Within r2SCAN, an O atom (bonded to 2 Ga and 1 Zn; 3.64 Å from the defect) at interstitial H (charge +1; as a hydroxyl; nearest metals Ga at 2.4 Å, Zn at 2.5 Å, Zn at 2.6 Å, Ga at 2.8 Å and Ga at 3.1 Å) in amorphous Ga-Zn mixed oxide with a molar Ga-to-Zn ratio of 2:1 (remark: such values missed their lab check; a learned potential made the glass) is found to have a ¹⁷O quadrupole coupling constant (C_Q) of 5.64 MHz and a ηQ of 0.12.
the splitting of CH2CCH* into CH2C* and CH* on the Ni2Al3(10-11) surface with aluminum as the outermost layer was studied in RPBE//rev-vdW-DF2 (remark: a much lower path may exist), where its barrier height from the adsorbed reactant to the transition state equals 2.02 eV.
Within G0W0@ωB97X-D3(BJ)//ωB97X-D3(BJ), gaseous Sc(NH2)(OiPr)2 (name: amidodiisopropoxoscandium) (remark: not checked against measurements) is found to have an electron binding energy of occupied level 13, numbered downward from the highest with degenerate levels taken together of 22.4 eV, an electron binding energy of occupied level 14, numbered downward from the highest with degenerate levels taken together of 24.1 eV, an electron binding energy of occupied level 15, numbered downward from the highest with degenerate levels taken together of 24.9 eV, an electron binding energy of occupied level 16, numbered downward from the highest with degenerate levels taken together of 29.5 eV and an electron binding energy of occupied level 17, numbered downward from the highest with degenerate levels taken together of 38.3 eV.
The band of the Ga-O stretch of OH bonded to Ga (one mode per cell) at the reacting site after the step O-AlCl2* + H2O → O-AlCl(OH)* + HCl (earlier: AlCl3 monomer binds at O-H and loses Cl as HCl) on amorphous InGaZnO4 with 6.9 OH per nm² (1.2 nm² cell) was studied in PBEsol (remark: not checked against measurements; one small patch, and a learned potential made the glass; the product may have lower forms), where its IR intensity per cell with the field normal to the surface equals 11 km/mol.
W randomly substituted for Ir in AlIr (space group Pm-3m) (concentration 12% on the iridium sublattice, 6.1 per 100 sites overall) was studied in PBEsol, where its crystal density equals 13.3 g/cm^3 and its volumetric strain with respect to the ideal crystal with an equal number of sites (error bar of at least 0.5 percentage points) equals 1.5 %.
An O atom (bonded to 1 H at 0.99 Å and 2 Al at 1.78 to 1.79 Å; bonded to the added H; 2.1 Å into the amorphous Al2O3 from the interface) at interstitial H (charge +1; 1.5 Å into the amorphous Al2O3 from the interface) in a stack of Al2O3 on (001)-oriented Si was studied in PBEsol ΔSCF on HSE06 geometries (remark: atoms' shifts narrowly missed their lab check; one small model of the interface), where its O 1s XPS peak shift toward higher binding energy from the average position inside the amorphous Al2O3 before the defect is introduced equals 2.23 eV, its O 1s ΔBE (initial-state part, ref. mean BE inside a-Al2O3 without the defect) equals 1.87 eV and its screening contribution to the O 1s binding-energy shift with respect to the average inside the a-Al2O3 without the defect equals 0.36 eV.
subsurface interstitial O under the Si-terminated TaSi2(10-12) surface (the most weakly bound atom of an adsorbed layer of 9.8 O atoms/nm² (10 per cell), with the others left on the surface, most stable site 2.15 to 4.3 Å deep) was studied in RPBE on rescaled rev-vdW-DF2 geometries (remark: the same calculation in rev-vdW-DF2 missed its lab check on pure metals; reference state: metastable, as a structure with one of the layer's atoms under the surface lies lower), where its relative energy vs. surface O equals 2.98 eV.
Be on Ga's site next to a vacancy of As in CuAu-I ordered InGaAs2 (space group P-4m2) (In and Ga in alternate (001) planes (the real alloy is mostly random), charge 0, Cs symmetry, local vibrational mode: the 3rd highest of 3) was studied in r2SCAN, where its proportion of the vibrational mode's kinetic energy localised on the beryllium of the defect equals 0.89, its fraction of the mode's kinetic energy on one As atom 2.22 Å from the defect Be atom equals 0.04 and its polar angle θ of the displacement relative to c (defect Be) equals 51 °.
Within rev-vdW-DF2, an ordered monolayer of the carboxylic acid C13H23F3O2 (R-COOH → RCOO* + ½ H2, R = 12,12,12-trifluorododecyl) on bare Ir(111) (4.49 molecules per nm², 2 per cell) (remark: this kind of calculation missed its lab check) is found to have a monolayer thickness (top atom of the uncoated surface to top atom of the molecules, excluding H) of 15.8 Å.
the decomposition of surface-bound Si2H6 to surface-bound SiH3SiH2 and H on Mo(321) with 10.8 coadsorbed F atoms per nm² (1.11 nm² of surface per periodic cell) was studied in harmonic transition-state theory on r²SCAN+rVV10//rev-vdW-DF2 (remark: the same calculation in rev-vdW-DF2 missed its lab check on clean surfaces' barriers; an adsorbed state may be short-lived; the saddle is mainly another motion than the bond's breaking), where its lg(k_rev/s⁻¹) at 300 °C, site-normalised, unit coverages equals 12.6.
A surface O atom (bonded to H and 2 Ga; donating an H bond to O; 0.1 Å below the adsorbate-free surface's top heavy atom; one of 2 alike) beside reacted H2O2 (split into O2 (on Ga) and 2 × H (on O)) on clean (010) surface of β-Ga2O3 (at a coverage of 0.73/nm²) was studied in r²SCAN ΔSCF on r²SCAN+rVV10 geometries (remark: its lab check passed, but had no case like this; the surface is metastable, as it has a lower form; other products may be lower), where its EB(O 1s) (adsorbate-free surface E_vac = 0, calibrated to one experimental line) equals 537.69 eV, its O 1s BE shift from the substrate signal equals 1.35 eV, its initial-state term of ΔEB(O 1s) relative to the substrate line equals 0.62 eV and its screening component of the substrate-referenced oxygen 1s binding-energy shift equals 0.73 eV.
Within RPBE on r²SCAN+rVV10 geometries, one W atom on free-standing pristine monolayer 1T-PtSe2 (remark: not checked against measurements; at its deepest site the atom has taken the place of one Pt, which it pushed off) is found to have an Eb for penetration through the sheet, from the most stable site of 1.01 eV.
Within PBEsol on r²SCAN geometries, an extra Ag atom in amorphous Ta2N (relaxed from the largest voids, mean over sites) (remark: not checked against measurements; a learned potential made the glass; an estimate, as the glass settled further at some sites) is found to have an E_sol (ref. bulk Ag) of 1.15 eV.
gaseous GeH3(hmds) (name: (bis(trimethylsilyl)amino)germane) was studied in ωB97X-D3(BJ), where its distance between the central Ge atom and a coordinating H atom equals 1.542 Å, its germanium–nitrogen distance equals 1.841 Å, its H–Ge–H valence angle equals 109 °, its narrowest H–Ge–N angle equals 108 ° and its θ_max(H–Ge–N) equals 111 °.
Within HSE06 on r²SCAN geometries, O_Sb at the Sb core of the 30° Shockley partial dislocation in AlSb (space group F-43m) (Burgers vector 1/6⟨112⟩, line along ⟨110⟩, glide plane (111), core structure: glide set, with its core atoms paired along the line, one defect per 17.5 Å of line) (remark: the same calculation in r2SCAN missed its lab check in Si; includes the potential of a charged line, which depends on the cell) is found to have a defect–dislocation interaction energy, attraction counted as positive, Fermi energy 0.14 eV above the valence band edge of 0.74 eV and a defect–dislocation interaction energy, attraction counted as positive, Fermi energy 1.01 eV above the valence band edge of 1.94 eV.
the gas-phase dissociative ionization e⁻ + YEt2(NH2) → YEt(NH2)⁺ (rearranged) + C2H5 + 2 e⁻ was studied in ωB97M-V//ωB97X-D3(BJ) (remark: not checked against measurements), where its thermochemical threshold at 0 K equals 7.98 eV.
Within r²SCAN with a full core hole, an O atom (neighbours Ga at 1.83 Å (which has 4 O), Ga at 1.97 Å (5 O), In at 2.16 Å (5 O); 3.82 Å from the defect) at an O vacancy (charge 0; the missing O was bonded to 1 Ga and 2 Zn; nearest metals Zn at 1.5 Å, Ga at 1.7 Å, Zn at 1.9 Å, Ga at 3.2 Å and In at 3.6 Å) in amorphous In-Ga-Zn-O (In:Ga:Zn = 1:4:1) (remark: such values missed their lab check; a learned potential made the glass; includes a lasting rearrangement of the glass) is found to have a change in oxygen K-edge X-ray absorption onset energy from that of the same atom without the defect of -0.63 eV and a shift of the intensity-weighted mean energy of the O K-edge absorption vs. the same atom with the defect absent of -0.21 eV.
Within PBEsol on HSE06 geometries, Al on Si's site next to Si on Hf's site in HfSiO4 (space group I41/amd) (charge 0, spin 1/2, about C1 symmetry, nucleus: Al with 4 O at 1.73 to 1.87 Å, part of the defect, 1.87 Å from the atom with the most spin) (remark: a lower, rearranged state exists; the sign means little, as η is near 1) is found to have a ²⁷Al quadrupolar coupling constant of 7.33 MHz.
rutile TiO2 with 2 In for Ti and 1 O vacancy in 24 formula units (lowest arrangement found, stress-free, space group P1) was studied in PBEsol (remark: not checked against measurements; the rutile cell can't hold a distortion that may lower it), where its lowest zone-centre optical mode frequency (71-atom cell, LO–TO splitting neglected) equals 29 cm⁻¹ and its highest zone-centre optical phonon frequency in the 71-atom cell without LO-TO splitting equals 843 cm⁻¹.
Ge–Ge bond rupture on OH⁻ attack in aqueous medium (germanium represented by the cluster GeH2(GeH3)–GeH3) (1 extra explicit H2O, 1 M etchant, direct path, no adduct) was studied in ωB97M-V/SMD//B3LYP-D4 (remark: this method missed its lab check; the change with temperature is unreliable; with so few waters the barrier may be far off; ωB97M-V's barriers for Ge and SiGe are far above those from measured etch rates), where its ΔG‡ at 80 °C (maximum rise in G from the reactants or any prior minimum) equals 99.0 kJ mol⁻¹ and its log10(k_Eyring/s⁻¹) per bond at 80 °C with 1 mol/L etchant equals -1.8.
A C atom (bonded to 3 H and N; one of 4 alike) of intact adsorbed SiMe2(NMe2)2 on bare MgO(100) (coverage 0.71 per nm²) was studied in PBEsol ΔSCF on r²SCAN+rVV10 geometries (remark: not checked against measurements), where its C 1s core-level shift with respect to C bound to 3 H and N in gaseous bis(dimethylamino)dimethylsilane equals -0.42 eV.
A surface Rh atom (bonded to 9 Rh, and to N of the adsorbate; 0.1 Å above the adsorbate-free surface's top heavy atom; one of 3 alike) beside intact adsorbed NH on clean Rh(111) (at a coverage of 1.01/nm²) was studied in RPBE ΔSCF on r²SCAN+rVV10 geometries, where its Rh 3d5/2 core-level binding energy (CLBE, Fermi-level reference, aligned to one measured peak) equals 307.12 eV and its Rh 3d5/2 BE shift from the substrate signal equals -0.10 eV.
Within rev-vdW-DF2, a single Cl adatom on bare β-Si3N4(0001) (remark: the same calculation in r2SCAN+rVV10 missed its lab check on barriers; the search for paths was incomplete; the adatom is metastable, as it's lower once it enters or rearranges the surface; it may sink or react before it hops; the surface is metastable, as it has a lower form) is found to have an activation energy for adatom hopping along the easiest direction of 1.893 eV.
Within r²SCAN+rVV10, the reaction Si-O + H2O → Si-OH + H-O of one molecule with one Si-O bond in amorphous TiSi2O6 (at one 1.61 Å bond picked as typical, with the attacked Si bonded to 4 O, and the leaving O to 2 Si at an angle of 155° to the bond, at the transition state) (remark: a learned potential made the glass; other bonds change too) is found to have a partial charge of the attacked silicon from Bader analysis of 3.25 e, a Bader charge of the leaving oxygen of -1.55 e, a Bader charge on the O atom of the molecule of -1.35 e and an atoms-in-molecules (AIM) net charge of the transferred hydrogen of 0.66 e.
Within RPBE//rev-vdW-DF2, bond scission in SiCl2F2* yielding SiCl2F* + F* on Si-terminated HfSi(210) (axes chosen so that b < c < a) (remark: DFT didn't follow the whole path) is found to have a saddle-point energy with respect to the gaseous reactant of 0.60 eV.
Within LAK on r²SCAN geometries, an O atom (bonded to 1 In and 2 Ga; 3.73 Å from the defect) at interstitial H (charge -1; as a hydroxyl; nearest metals Ga at 2.3 Å, Ga at 2.7 Å, Ga at 2.7 Å, Ga at 2.7 Å and In at 2.8 Å) in amorphous In-Ga mixed oxide with a molar In-to-Ga ratio of 1:5 (remark: such values missed their lab check; a learned potential made the glass; metals trap two of the electrons, and in HSE06 such forms are almost never as stable as charge +1; includes a lasting rearrangement of the glass; the sign means little, as η is near 1) is found to have a ¹⁷O quadrupole coupling constant (C_Q) of -4.19 MHz.
the gas-phase proton-transfer reaction SiCl4 + CH3CH2OH → SiCl3OCH2CH3 + HCl was studied in PW6B95-D3(BJ)//ωB97X-D3(BJ) (remark: the same calculation in ωB97M-V missed its lab check on activation energies; part of the path wasn't followed, so the barrier may be higher), where its enthalpy barrier at 298 K with respect to the free reactants on the singlet potential energy surface equals 58.5 kJ mol⁻¹.
Within r²SCAN+rVV10//rev-vdW-DF2, SiN(CH3)2* dissociation into N(CH3)2* and Si* on the Si/Ti-terminated Ti5Si3(0001) surface (remark: not checked against measurements; run without spin, with rev-vdW-DF2's change with spin added; the program warned about an electronic state) is found to have a reaction energy at infinite separation of the adsorbed species of -0.40 eV.
The reaction CH3* + H* → CH4(g) (recombinative desorption) at two bonded surface atoms (C-CH3 and C-H) on otherwise H-covered diamond(110) (1.07 nm² cell) was studied in ωB97M-V//r²SCAN+rVV10 (remark: not checked against measurements), where its net reaction energy to the desorbed, separated products equals 2.34 eV, its E_rxn, adsorbed final state, no desorption equals 2.17 eV and its energy required to desorb the gaseous product equals 0.18 eV.
Within HSE06, Br migration by the interstitial mechanism in alpha-quartz GeO2 (space group P3121) (path: the lowest for long-range travel along one line, charge -1) (remark: a rival form or path lies close; not checked against measurements) is found to have a ΔP_min, lowest principal value of the transition-state elastic dipole tensor less the orientational average of the ground-state one (P > 0 for expansion) of 0.2 eV, a ΔP2 (ΔP1 ≤ ΔP2 ≤ ΔP3), principal values of the saddle-point elastic dipole minus the orientation-averaged ground-state dipole, positive = expansive of 1.8 eV and a ΔP_max, largest principal elastic dipole of the transition state after subtracting the orientation-averaged ground-state dipole (positive for dilatation of the crystal) of 4.1 eV.
Within r2SCAN, an O atom (bonded to 3 In and 1 Zn; to 2 In and 1 Zn without the defect; 2.82 Å from the defect) at an O vacancy holding two H (charge +2; as one H on metal and a hydroxyl; the missing O was bonded to 2 In and 2 Zn; nearest metals In at 1.9 Å, Zn at 2.1 Å, Zn at 2.2 Å, In at 2.6 Å and Zn at 3.7 Å) in amorphous In-Ga-Zn-O (In:Ga:Zn = 5:1:3) (remark: not checked against measurements; a learned potential made the glass; without the cell's charged background, about 0.2 eV higher per unit of positive charge; with the core hole its sign may differ) is found to have an initial-state O 1s core-level binding energy shift relative to the O average in the defect-free film of 0.36 eV and an O 1s BE shift (initial state only, same atom, defective minus pristine) of 0.39 eV.
An In atom (bonded to 5 O; 3.50 Å from the defect) at an O vacancy holding one H (charge -1; as H on metal; the missing O was bonded to 2 In and 2 Zn; nearest metals Zn at 1.7 Å, In at 1.8 Å, Zn at 2.0 Å, In at 2.4 Å and In at 3.5 Å) in amorphous In-Ga-Zn oxide (In:Ga:Zn = 2:1:3) was studied in r2SCAN (remark: such values missed their lab check, which had only other elements; a learned potential made the glass; it may ionize in a larger cell; metals trap two of the electrons, and in HSE06 such forms are almost never as stable as charge +1), where its ¹¹⁵In NMR quadrupolar coupling parameter C_Q equals -297 MHz and its ηQ equals 0.71.